DFT results

Formula, Symmetry, Case, Method, Remark, Result, experimental value
rock-salt sodium fluoride, -, pressure: 3 GPa, GW (G₀W₀@PBE), -, computed smallest direct gap 11.27 eV, NaF (Fm-3m) at ambient pressure: band gap = 11.5 eV
Pt₃Al₇, "Im3̄m, no. 229", -, LDA, -, atomic volume 16.4 Å^3/atom, -
Ba₂ScTaO₆, "Pmm2, no. 25", "[100] axis strained by +3%, remaining dimensions unchanged", MACE-MPA-0 (machine-learned potential), -, strain energy E_s 10.49 meV/atom; applied uniaxial stress (σ > 0 for tension) 7.302 GPa, -
Fe₃SnC, "Pm3̄m, no. 221", -, optB86b-vdW, -, atomic volume 11.1 Å^3/atom, -
InSbSe₂Te, -, sheet, PBE, doubtful, average in-plane Young's modulus Y_2D 5.05 N/m, -
InGaSSe, "R3m, no. 160", -, optB88-vdW, -, computed E_g 0.32 eV, -
Na4SnO3, Cc, "-2.4% biaxial strain in the (100) plane, other dimensions held", PBEsol, -, computed E_g 1.84 eV, -
Al2PAs, R3m, -, HSE06, -, computed E_g 2.02 eV, -
MgMnTe2, P-4m2, -, HSE06, -, magnetization M 0.00 μB per atom, -
GaAlP2, P3m1, -, WC, -, effective mass of electrons 0.36 m₀, -
Cd₄TeO₇, "F4̄3m, no. 216", -, AM05, -, heat of formation -0.81 eV atom⁻¹, -
VBrCl, "Cm, no. 8", +1% [100] uniaxial strain, MACE-MPA-0+D3(BJ) (machine-learned potential), doubtful, strain energy E_s 0.459 meV/atom; applied uniaxial stress (σ > 0 for tension) 0.638 GPa, -